Crystal & Space group & System & Theory & Remark & Result \\
\hline
ZnInGaO4 & R3m & Na on In's site, ordered model, charge -2 & DFT-PBEsol & its small supercell probably lowers the symmetry & smallest eigenvalue of the on-site force-constant matrix of Na 2.7 eV/Å²; intermediate principal value of the onsite force-constant tensor Φ$_{ii}$ of the sodium atom 5.6 eV/Å²; on-site IFC of Na (stiffest axis) 5.7 eV/Å² \\
a-SiO$_{2}$ with a surface OH coverage of 4.1 per nm² & - & tricarbonyl(2,3-dimethylbutadiene)ruthenium adsorbed on a full inhibitor layer of butylphosphonic acid (bound by BuPO3H2 + OH* → PC4H10O3* + H2O; 3.4 per nm²), less one molecule per cell,, 1.45 nm² cell & HSE06-D3(BJ)//r2SCAN+rVV10 & not checked against measurements; one patch of a glass that a learned potential made; the slab has a lower form & E$_{ads}$ of the molecule (negative = bound) -0.85 eV \\